Computed values

Calculations on the W recoil in tungsten disulfide (WS2) (2H polytype, bonded to 6 S, 150-atom cell at 0 K, at r2SCAN+rVV10's lattice, kicked about 3° off the line of one of its bonds, away from that neighbour, 42° from pointing at a bonded neighbour, 47° from the c axis, on a line that passes 1.3 Å from the S atom 3.8 Å ahead, one trajectory after a recoil of 20.6 eV) with r²SCAN molecular dynamics yield a number of sulfur vacancies remaining of 0.00, a number of tungsten vacancies remaining of 1, a total number of atoms left in interstitial, off-lattice or antisite positions of 1, a number of atoms that replaced another atom of the same element of 0.00 and a final PKA distance d_final from its starting site of 3.0 angstrom.